First-principles data

| compound | symmetry | theory | result |
|---|---|---|---|
| Co1 Fe2 Mn3 | Cm | MEAM (force field) | Hill shear modulus 56.44 GPa; Young's modulus (Voigt–Reuss–Hill average) 151.4 GPa; polycrystalline Poisson's ratio ν (Hill average) 0.341; aggregate compressional wave velocity VP 5.463 km s⁻¹; polycrystalline shear wave velocity 2.683 km s⁻¹; elastic-constant Debye temperature TD 393.6 K |
| F6 Pb1 Pd1 | R3̄m | PET-MAD-S 1.6 (machine-learned potential) | Hill shear modulus 21.49 GPa; Young's modulus (Voigt–Reuss–Hill average) 58.13 GPa; elastic stiffness c11 79.69 GPa; elastic stiffness c12 55.56 GPa; elastic stiffness c13 46.20 GPa; elastic stiffness c33 150.0 GPa |
| Cu1 Te2 Y1 | C2/m | PET-OMAD-S (machine-learned potential) | Hill shear modulus 20.46 GPa; Young's modulus (Voigt–Reuss–Hill average) 53.02 GPa; polycrystalline Poisson's ratio ν (Hill average) 0.296; aggregate compressional wave velocity VP 3.325 km s⁻¹; polycrystalline shear wave velocity 1.790 km s⁻¹; elastic-constant Debye temperature TD 199.6 K |
| Cr1 Ni3 S2 Se2 | Cmm2 | SevenNet-l3i5 (machine-learned potential) | Hill shear modulus 14.79 GPa; Young's modulus (Voigt–Reuss–Hill average) 38.99 GPa; polycrystalline Poisson's ratio ν (Hill average) 0.318; aggregate compressional wave velocity VP 3.255 km s⁻¹; polycrystalline shear wave velocity 1.681 km s⁻¹; elastic-constant Debye temperature TD 214.4 K |
| Al1 Ga1 Hf6 N2 | Amm2 | SevenNet-0 (machine-learned potential) | Hill shear modulus 46.21 GPa; Young's modulus (Voigt–Reuss–Hill average) 124.6 GPa; polycrystalline Poisson's ratio ν (Hill average) 0.348; aggregate compressional wave velocity VP 4.086 km s⁻¹; polycrystalline shear wave velocity 1.974 km s⁻¹; elastic-constant Debye temperature TD 258.2 K |
| Ta6PdAu | P4/mmm | EAM (force field) | Hill shear modulus 55.26 GPa; Young's modulus (Voigt–Reuss–Hill average) 150.5 GPa; elastic stiffness c11 228.9 GPa; elastic stiffness c12 155.8 GPa; elastic stiffness c13 159.4 GPa; elastic stiffness c33 220.2 GPa |
| Br1 Sb1 Se1 | P6₃mc | r²SCAN+D3(BJ) | Hill shear modulus 13.05 GPa; Young's modulus (Voigt–Reuss–Hill average) 33.17 GPa; elastic stiffness c11 59.57 GPa; elastic stiffness c12 23.37 GPa; elastic stiffness c13 11.26 GPa |
| Ge1 Na6 O8 S1 | I4₁/amd | MACE-MPA-0 (machine-learned potential) | Hill shear modulus 19.25 GPa; Young's modulus (Voigt–Reuss–Hill average) 50.35 GPa; elastic stiffness c11 74.16 GPa; elastic stiffness c12 33.79 GPa; elastic stiffness c13 35.82 GPa; elastic stiffness c33 46.10 GPa |
| Na2H4InO4Cl | P4/nmm | DFT (PBEsol) | Hill shear modulus 12.69 GPa; Young's modulus (Voigt–Reuss–Hill average) 33.44 GPa; elastic stiffness c11 43.14 GPa; elastic stiffness c12 24.78 GPa; elastic stiffness c13 25.37 GPa |
| Al1 As1 Ga1 Sb1 | Pmc2₁ | r2SCAN meta-GGA | Hill shear modulus 38.05 GPa; Young's modulus (Voigt–Reuss–Hill average) 94.90 GPa; polycrystalline Poisson's ratio ν (Hill average) 0.247; HV (empirical estimate) 5.745 GPa; aggregate compressional wave velocity VP 4.910 km s⁻¹ |
| Cd2 Mg1 S1 Se2 | P3m1 | PET-OMat-S (machine-learned potential) | Hill shear modulus 32.51 GPa; Young's modulus (Voigt–Reuss–Hill average) 83.31 GPa; elastic stiffness c11 108.5 GPa; elastic stiffness c12 41.69 GPa; elastic stiffness c13 40.86 GPa; elastic stiffness c33 107.1 GPa |
| Ba1 O6 Sr1 Zr2 | Pmm2 | SevenNet-l3i5+D3(BJ) (machine-learned potential) | Hill shear modulus 77.76 GPa; Young's modulus (Voigt–Reuss–Hill average) 198.4 GPa; polycrystalline Poisson's ratio ν (Hill average) 0.276; aggregate compressional wave velocity VP 6.684 km s⁻¹; polycrystalline shear wave velocity 3.720 km s⁻¹; elastic-constant Debye temperature TD 501.4 K |
| Au1 Cd2 In1 S4 | I4̄2m | DFT (PBEsol) | Hill shear modulus 8.90 GPa; Young's modulus (Voigt–Reuss–Hill average) 25.55 GPa; elastic stiffness c11 78.75 GPa; elastic stiffness c12 60.70 GPa; elastic stiffness c13 59.70 GPa; elastic stiffness c33 79.07 GPa |
| CsKZn2P2 | P-3m1 | PET-OMat-S (machine-learned potential) | Hill shear modulus 22.95 GPa; Young's modulus (Voigt–Reuss–Hill average) 56.56 GPa; elastic stiffness c11 100.3 GPa; elastic stiffness c12 28.07 GPa; elastic stiffness c13 9.60 GPa; elastic stiffness c33 48.14 GPa |
| C1 Ga2 Mn2 Sc2 | C2/m | MACE-MPA-0 (machine-learned potential) | Hill shear modulus 49.82 GPa; Young's modulus (Voigt–Reuss–Hill average) 127.4 GPa; polycrystalline Poisson's ratio ν (Hill average) 0.279; aggregate compressional wave velocity VP 5.356 km s⁻¹; polycrystalline shear wave velocity 2.965 km s⁻¹; elastic-constant Debye temperature TD 401.4 K |
| Cl3 Co1 Cu1 I1 | P1 | SevenNet-l3i5 (machine-learned potential) | Hill shear modulus 2.97 GPa; Young's modulus (Voigt–Reuss–Hill average) 7.42 GPa; polycrystalline Poisson's ratio ν (Hill average) 0.247; aggregate compressional wave velocity VP 1.654 km s⁻¹; polycrystalline shear wave velocity 0.958 km s⁻¹; elastic-constant Debye temperature TD 101.4 K |